Computed values

| Crystal | Space group | System | Theory | Remark | Nuclear quadrupole coupling constant C$_Q$ of ⁷³Ge [MHz] | N↑ − N↓ in the atom's Voronoi cell [electrons] |
|---|---|---|---|---|---|---|
| alpha-quartz GeO2 | P3121 | Hf on Ge's site next to P on Ge's site, charge 0, spin 1/2, about C1 symmetry, nucleus: Ge with 3 O at 1.77 to 1.79 Å, with the most spin | DD-PBE0 on HSE06 geometries | this charge is never the stable one | 8.89 | 0.539 |